MoNb(010) (space group #65) (11.5 Å film) was studied in GGA-PBE, where its work function Φ equals 4.48 eV.
Within MACE-MPA-0 (machine-learned potential), an O atom occupying a N lattice site (site 4 of 4) in Ge$_3$Si$_3$N$_8$ (space group #44) (1 in 16) is found to have a ΔE$_{sub}$ of -1.74 eV.
Within GGA-PBEsol, the (110) surface of TiNbSi4 (space group F222) (4.1 Å film) (remark: doubtful) is found to have a density of states within about 0.2 eV of the Fermi energy of 0.741 states/eV per atom.
A P atom occupying a C lattice site (site 3 of 3) in Ti$_8$C$_5$ (space group #166) (20% P) was studied in GGA-PBEsol, where its density of states within about 0.4 eV of the Fermi energy equals 0.512 states/eV per atom.
Within GGA-PBE, AlScN$_2$(11$\bar{2}$0) (space group #156) (6.7 Å film) is found to have an average nearest-neighbor distance ⟨d$_{NN}$⟩ of 1.898 Å, a z$_{max}$ − z$_{min}$ of the slab's atomic positions of 5.235 Å and a shortest interatomic distance d$_{min}$ of 1.822 Å.
NiPtSi$_2$ (space group #26) was studied in GGA-PBEsol, where its a-axis lattice constant equals 3.447 Å, its b-axis lattice constant equals 5.778 Å, its c lattice constant equals 5.344 Å, its ρ equals 9.671 g/cc, its average nearest-neighbor distance ⟨d$_{NN}$⟩ equals 2.317 Å and its shortest interatomic distance d$_{min}$ equals 2.296 Å.
Within GGA-PBEsol, an As atom occupying a Sn lattice site in Si$_4$Ge$_3$Sn (space group #156) (1 in 4) is found to have a ΔE$_{sub}$ of 0.02 eV.
In the lab, PbSe (rocksalt, Fm-3m) shows a smallest direct gap of 0.29 eV (300 K). PbSe (space group #63) was studied in GGA-PBEsol, where its theoretical minimum direct band gap equals 0.696 eV.
Within PBEsol+D3(BJ), a neutral Te vacancy (site 1 of 5) in Hg4ZnTe5 (space group Cm) (30-atom cell, from the pure elements) (remark: doubtful: it includes the strain energy of another functional's geometry) is found to have a ΔE$_f$ of 3.57 eV.
The (001) surface of rock-salt YSb (space group Fm-3m) (18.6 Å film) was studied in r²SCAN (remark: doubtful: it includes the strain energy of another functional's geometry), where its γ$_{surf}$ equals 0.59 J m⁻².
Within HSE06@PBE, the neutral Se vacancy (site 2 of 2) in Sn$_2$S$_3$Se (space group #8) (24-atom cell) is found to have a theoretical largest energy gap near the Fermi level of 1.207 eV and a theoretical gap between the highest occupied and lowest unoccupied levels of 1.207 eV.
Within TPSS, Re$_4$Nb$_3$TaHf$_4$ (space group #10) is found to have a density of states within about 0.4 eV of the Fermi energy of 0.531 states/eV per atom.
Sn$_2$HfS$_5$Se (space group #8) was studied in PBE+D3(BJ), where its m$_h$* (harmonic average over directions) equals 0.476 m_e.
InAsS4 (space group P2/m) was studied in PET-OMat-S (machine-learned potential) (remark: doubtful: it includes the strain energy of another functional's geometry), where its formation energy equals -0.04 eV atom⁻¹.
Within HSE06@PBE, the (001) surface of reidite (ZrSiO4) (space group I41/a) (5.3 Å film) is found to have an E$_{vac}$ − E$_{VBM}$ of 8.65 eV.
Within GGA-PBE, AuPd(11$\bar{2}$0) (space group #187) (7.0 Å film) (remark: doubtful: it includes the strain energy of another functional's geometry) is found to have a γ$_{surf}$ of 1.24 J m⁻².
Within SCAN, the (100) surface of In3As2Sb (space group I-4m2) (4.4 Å film) is found to have a theoretical minimum direct band gap of 1.195 eV.
Within GGA-PBE, Si$_2$CGe(11$\bar{2}$0) (space group #156) (5.2 Å film) is found to have an average nearest-neighbor distance ⟨d$_{NN}$⟩ of 2.004 Å, a z$_{max}$ − z$_{min}$ of the slab's atomic positions of 4.656 Å and a shortest interatomic distance d$_{min}$ of 1.801 Å.
Within GGA-PBE, an In atom occupying a Sn lattice site in a sheet of SnAsSe$_3$ (1 in 6) is found to have a work function Φ of 4.86 eV.
The (111) surface of Cs2SnI6 (space group Fm-3m) (13.3 Å film) was studied in GGA-PBE, where its theoretical E$_g$ equals 0.21 eV.
PbSnO2 (space group I-4m2) was studied in r2SCAN+rVV10, where its atomic volume equals 18.5 Å³/atom.
ZnSrBaTeO$_6$ (space group #216) was studied in MACE-MPA-0 (machine-learned potential), where its K$_0$ equals 108 GPa.
The (10-10) surface of Al2InGaO6 (space group P-3m1) (5.4 Å film) was studied in HSE06@PBE, where its E$_{vac}$ − E$_{VBM}$ equals 7.49 eV.
Within GGA-PBE, the (11-20) surface of InGaSb2 (space group P3m1) (9.1 Å film) is found to have an EA of 3.82 eV.